First-principles data

We ran DD-PBE0 on HSE06 geometries on an Y atom occupying a Hf lattice site adjacent to an O monovacancy in o-HfO2 (#29) (charge 0, spin 1/2, on the O site with 3 Hf at a mean 2.10 Å, about C1 symmetry, nucleus: O with 3 Hf at 2.02 to 2.21 Å, 4.02 Å from the atom with the most spin) (remark: the electron may be partly the host's own) and found that its isotropic hyperfine parameter a for ¹⁷O is -8.63 MHz, its ¹⁷O dipolar hyperfine coupling T (A∥ = a_iso + 2T) is -2.17 MHz, its ¹⁷O nuclear quadrupole coupling e²Qq/h is 1.74 MHz and its Voronoi spin population of the atom is 0.039 electrons.